* HfSiO₄ (hafnium silicate) (I4₁/amd), Si-Ti pair (Si_Hf–Ti_Hf), charge 0, atom: O with 2 Si at 1.65 to 1.72 Å and 1 Ti at 2.69 Å, 1.7 Å from the defect: r²SCAN ΔSCF (remark: such values missed their lab check) core-level O 1s binding-energy shift (relative to the perfect crystal) 0.41 eV, initial-state part of the O 1s shift (relative to the perfect crystal) 0.28 eV, final-state (screening) part of the O 1s shift (relative to the perfect crystal) 0.13 eV
* InAs (indium arsenide) (F4̄3m), under uniaxial tension along [221], all other stress components relaxed: r2SCAN true tensile stress (at 1% tensile strain) 0.85 GPa, true tensile stress (at 2.5% tensile strain) 2.09 GPa, true tensile stress (at 5% tensile strain) 4.00 GPa, true tensile stress (at 7.5% tensile strain) 5.72 GPa, true tensile stress (at 10% tensile strain) 7.15 GPa, true tensile stress (at 12.5% tensile strain) 8.33 GPa
* Y interstitial in a-Cu₅₀Ta₅₀, relaxed from the largest voids, site-averaged: PBEsol on r²SCAN geometries (remark: the same calculation in r2SCAN missed its lab check; a learned potential made the glass; other atoms move most in some hops; single hops understate the barrier to diffusion) barrier of the easiest single hop 1.77 eV
* reaction SiH2Cl2* → SiH2Cl* + Cl* on Ni-terminated δ-Ni2Si(100) (axes b < a < c) precovered with 5.7 Cl per nm², simulation cell of 1.05 nm² in the surface plane: harmonic transition-state theory on optB88-vdW//rev-vdW-DF2 (remark: the same calculation in rev-vdW-DF2 missed its lab check on clean surfaces' barriers; the layer rearranges into a higher form than its reference, and a lower one may exist; the barrier may be too high, as the path starts above the reactants' lowest state) log10 of the forward rate constant in s⁻¹ (200 °C) 4.5, log10 of the forward rate constant in s⁻¹ (300 °C) 5.9, log10 of the forward rate constant in s⁻¹ (400 °C) 7.0
* amorphous Ga₂O₃, O atom (neighbours Ga at 1.82 Å (which has 5 O), Ga at 1.82 Å (4 O), Ga at 1.93 Å (5 O)), defect-free, melt-quenched sample 7, broadened by 1 eV, energy scale aligned to the experimental peak of ZnO: r²SCAN with a full core hole (remark: such values missed their lab check; a learned potential made the glass) onset of the O K-edge absorption (where the cross-section reaches 0.25 Mb) 533.19 eV, centroid of the O K-edge absorption (over 528 to 548 eV) 539.21 eV, peak energy of the O K-edge absorption (1st of 3 peaks) 534.6 eV, peak energy of the O K-edge absorption (2nd of 3 peaks) 538.2 eV, peak energy of the O K-edge absorption (3rd of 3 peaks) 543.8 eV
* unmodified silver (111), ordered monolayer of the thiol C12H23F3S (R-SH → RS* + ½ H2, R = 12,12,12-trifluorododecyl), surface density 3.97 molecules per nm², 2 in each cell: rev-vdW-DF2 (remark: this kind of calculation missed its lab check; without the metal adatoms that real thiolates bind) monolayer thickness (from the uncoated surface's top atom to the molecules', not counting H) 13.6 Å
* atomic N on the (101) surface of α-cristobalite SiO₂ covered with 4.9 NH₂ per nm², 0.61/nm² coverage: r²SCAN+rVV10 (remark: the surface is metastable, as it has a lower form; at best metastable, as a reacted form is lower in r2SCAN+rVV10) net Bader charge on the adsorbate -0.51 e, vacuum level shift on adsorption 0.43 eV, magnitude of the adsorbate's Hirshfeld spin moment 0.83 μB
* amorphous In-Ga oxide (In:Ga = 3:1), In atom (neighbours O at 2.09, 2.16, 2.18, 2.21 and 2.29 Å; H at 1.92 Å; nearest metal In at 3.15 Å; 1.92 Å from the defect) at an O vacancy holding two H (charge +2; as one H on metal and a hydroxyl; the missing O was bonded to 3 In and 1 Ga; nearest metals In at 2.1 Å, Ga at 2.2 Å, In at 2.2 Å, In at 2.5 Å and In at 3.4 Å): r2SCAN (remark: not checked against measurements; a learned potential made the glass; without the cell's charged background, about 0.2 eV higher per unit of positive charge; with the core hole its sign may differ) initial-state In 1s binding-energy shift (relative to its element's mean in the defect-free film) 0.16 eV, initial-state In 1s binding-energy shift (relative to the same atom without the defect) 0.45 eV
* clean m-HfO₂(1̄11), Hf atom (bonded to 4 I, and to 2 O of the surface) of intact adsorbed HfI4, adsorption density 0.76 nm⁻²: r²SCAN ΔSCF on r²SCAN+rVV10 geometries (remark: not checked against measurements; less sure for a transition metal in a compound) core-level Hf 4f7/2 binding-energy shift (relative to Hf bonded to 4 I in gaseous HfI4) -1.42 eV, initial-state part of the Hf 4f7/2 shift (relative to Hf bonded to 4 I in gaseous HfI4) -0.59 eV, final-state (screening) part of the Hf 4f7/2 shift (relative to Hf bonded to 4 I in gaseous HfI4) -0.83 eV
* diffusion of the pair of substitutional Mg and a vacancy on Si sites along the (114)[1-10] symmetric tilt grain boundary in C11b WSi2: RPBE (remark: not checked against measurements) migration barrier (along [1-10]) 2.44 eV, migration barrier (along [22-1]) 4.21 eV, migration barrier in the easiest direction minus the bulk's 1.67 eV
* Rh(111) (clean surface), C atom (in C5H7O2; bonded to 3 H and C; one of 2 alike) of the adsorbed product of the step Cu(acac)2 → Cu(acac)* + acac*, adsorption density 1.01 nm⁻²: r²SCAN+rVV10 (remark: the product may have lower forms) shortest bond length C-H 1.09 Å, longest bond length C-H 1.10 Å, bond length C-C 1.51 Å, height above the adsorbate-free surface's top heavy atom 3.1 Å
* 3C-SiC (F-43m) with Mg on 6.25% of the C sites (3.0×10²¹ cm⁻³), periodic array of neutral dopants, at the undoped r2SCAN lattice, site symmetry 3m: r2SCAN (remark: not checked against measurements; another form is close in energy, and other methods may prefer it) linear lattice strain per dopant density 3.84 Å³, calculated change in the band gap from the dopants' lattice strain alone 0.023 eV